crystal  space group  method  volume per atom [Å3/atom]
MgPb3S4  C2/m  HSE06  24.5